Calculated properties

- SrWGaO5(110) surface (C2/c, No. 15), slab thickness = 10.3 Å: PBEsol electron work function 2.74 eV
- Y2IrSi2(010) surface (C2/m, No. 12), slab thickness = 8.3 Å: vdW-DF-cx (remark: doubtful: it includes the strain energy of another functional's geometry) surface formation energy 2.09 J m⁻²